Computed values

Stillinger-Weber (force field) gives CdZn4S4Te in R3m a bulk modulus B of 97 GPa.
DFT (PBEsol) predicts that Ag2HgSiS2Te2 in Fmm2 has an average volume per atom of 26 A^3/atom.
DFT-LDA gives ordered Mg0.25Hg0.25Zn0.5Te in P3m1 a hole effective mass (harmonic mean over directions) of 0.161 m₀.
DFT (r2SCAN) gives TiCoAl in I4mm a phonon resistivity ρph perpendicular to c at T = 300 K of 55.91 micro-ohm cm, a phonon-limited electrical resistivity ρc at 300 K of 38.71 micro-ohm cm, an EPC constant λ of 0.588 and an electronic mean free path ℓ at 300 K of 3.415 nm.
MEAM (force field) predicts that Li in Im-3m (+2.4% uniaxial strain along [001]) has a ΔE vs. the undeformed cell of 0.657 meV/atom and a uniaxial stress σ (positive in tension) of 0.098 GPa.
PBEsol on HSE06 bands with spin–orbit coupling predicts that BaTiN2 in P4/nmm (remark: doubtful) has an electron mobility μe in the c direction at 300 K of 0.036 cm2/V·s.
PBEsol+D3 gives Mg7Ga in Fm-3m a theoretical VBM–CBM gap of 0.0 eV.
r2SCAN+D3(BJ)-ATM predicts that ScAg2GaS4 in I-4 has an average volume per atom of 23 A^3/atom.
DFT (PBEsol) predicts that Ti3WC2As2 in P3m1 has a c44 of 184.6 GPa, a ν_VRH of 0.227, a polycrystalline longitudinal sound velocity of 6.927 km s⁻¹, a polycrystalline transverse sound velocity of 4.117 km s⁻¹ and a ΘD (elastic) of 578.7 K.
r2SCAN+SOC predicts that CuAuAgIn in P42/mmc has a density of states N(E) averaged over approximately EF ± 0.2 eV of 0.277 states/eV per atom.
SevenNet-0 (machine-learned potential) predicts that ordered CuIn0.5Ga0.5Se2 in I-4 (uniaxial ε_[110] = +2%, ε⊥ = 0) has a frequency of the lowest Γ-point optical mode (negative values denote imaginary frequencies) of 49.77 cm⁻¹.
DFT (r2SCAN) gives ZrNbAlC in P63mc a phonon resistivity ρph perpendicular to c at T = 300 K of 20.87 micro-ohm cm, a phonon-limited electrical resistivity ρc at 300 K of 24.00 micro-ohm cm, an EPC constant λ of 0.273 and an electronic mean free path ℓ at 300 K of 9.856 nm.
MACE-MPA-0 (machine-learned potential) gives YMn2Cd in R3m (remark: without LO-TO splitting) a top zone-centre optical mode of 216 cm⁻¹.
DFT (r2SCAN) gives Ca6AgAuAl4 in I4/mmm an average volume per atom of 25 A^3/atom.
DFT (r2SCAN) gives Rb2NbF4 in I4/mmm (lattice parameters set to Cs2NbF4 values) a density of states N(E) averaged over approximately EF ± 0.2 eV of 0.911 states/eV per atom.
hybrid DFT (HSE06) predicts that MgAgInSe3 in Cm has an average volume per atom of 28 A^3/atom.